We ran r²SCAN+rVV10 on Pt2GaTe3 (space group P-3m1) and found that its E<sub>vac</sub> − E<sub>CBM</sub> (monolayer) is 4.15 eV, its monolayer thickness excluding van der Waals radii is 2.81 Å, its layer strain upon isolation from the bulk is -1.0 %, its centre-to-centre layer separation in the crystal is 5.29 Å and its distance of closest approach between atoms of different layers is 3.43 Å.

We ran DFT (r2SCAN) on the (100) face of orthorhombic AgF<sub>2</sub> (terminated by half a layer of F over half a layer of Ag, F, half a layer of F and Ag) and found that its surface energy γ is 0.59 J/m2.

When the (021) face of montroydite (HgO) (terminated by O over 2 Hg) is calculated with r²SCAN+rVV10, the surface energy γ is 0.49 J/m2.

When interstitial H in KAg5S3 (space group P-62c) (in the growth that favours it most) is calculated with r²SCAN with HSE06 band edges, the formation energy with the Fermi level at midgap is 1.04 eV.

We ran hybrid DFT (HSE06) on the (31-1) face of ordered Ba<sub>0.25</sub>Sr<sub>0.25</sub>Ca<sub>0.5</sub>Te (space group No. 10) (terminated by SrCaTe<sub>2</sub> (out of BaSrCa<sub>2</sub>Te<sub>4</sub>) over BaSrCa<sub>2</sub>Te<sub>4</sub>, from the bulk band edges) and found that its E<sub>vac</sub> − E<sub>CBM</sub> is 2.68 eV.

When the (011) face of Sr<sub>3</sub>Fe<sub>2</sub>O<sub>5</sub> (space group No. 71) (terminated by half a layer of O over Fe, O and Sr, from the bulk band edges) is calculated with r²SCAN+U, the E<sub>vac</sub> − E<sub>CBM</sub> is 2.95 eV.

When the (001) surface of LaPtGa2Al4 (space group P4/mmm) (ending in half a plane of La over Ga) is calculated with DFT (r2SCAN), the vertical relaxation of surface lanthanum (negative towards the centre of the slab) is -0.35 Å.

We ran r²SCAN with HSE06 band edges on V on Ga's site in GaAl3P4 (space group P-43m) (in the growth that favours it most) and found that its formation energy with the Fermi level at midgap is 1.58 eV.

When the (100) face of Rh<sub>2</sub>CuGa (space group No. 225) (terminated by CuGa over 2 Rh) is calculated with DFT (r2SCAN), the electron work function is 4.02 eV.

When a random alloy of Ni1.5Fe0.5B (space group I4/mcm) is calculated with DFT (r2SCAN), the formation energy is -0.24 eV atom⁻¹.

When Ge<sub>4</sub>Se<sub>9</sub> (space group No. 29) is calculated with r²SCAN+rVV10, the distance of closest approach between atoms of different layers is 3.38 Å.

We ran r²SCAN with HSE06 band edges on Al<sub>Zn</sub> in Zn<sub>3</sub>P<sub>2</sub>S<sub>8</sub> (space group No. 118) (Wyckoff site 4h, x = 0, y = 0.5, z = 0.02) and found that its 0–0 transition energy for hole capture starting from charge state -1 is 2.24 eV, its lattice relaxation energy for hole capture by the -1 charge state is 1.18 eV, its mean phonon energy E<sub>ph</sub> for capture of a hole by the -1 charge state is 22 meV, its classical barrier for nonradiative hole capture in charge state -1 is 0.24 eV, its PL peak position for radiative hole capture by the -1 charge state is 1.06 eV and its full width at half maximum of the emission band at 300 K for hole capture at charge -1 is 0.60 eV.